Calculated properties

PdNF (space group P-1, #2)
functional: r2SCAN+rVV10
formation energy: -0.62 eV/atom

FeNi2O4 (space group Fd-3m, #227)
functional: r2SCAN+U
formation energy: -1.32 eV/atom